crystal  symmetry  system  functional  remark  result
InZr2N  R-3m  (11-20) face, 4.9 Å film  r2SCAN  -  electronic density of states near the Fermi level (within about 0.2 eV) 0.487 states/eV per atom
AlGa2LaMg  I-4m2  (100) face, 10.8 Å film  PBEsol  doubtful  electronic density of states near the Fermi level (within about 0.2 eV) 0.426 states/eV per atom
MoAs2  C2/m  -  r2SCAN  -  electronic density of states near the Fermi level (within about 0.2 eV) 0.326 states/eV per atom
Ga2Cu4ZrSc  P-6m2  -  PBEsol  -  electronic density of states near the Fermi level (within about 0.2 eV) 0.416 states/eV per atom; G_VRH 62.57 GPa; Young's modulus (Voigt–Reuss–Hill average) 161.4 GPa; elastic stiffness c11 224.7 GPa; elastic stiffness c12 98.03 GPa; elastic stiffness c13 70.17 GPa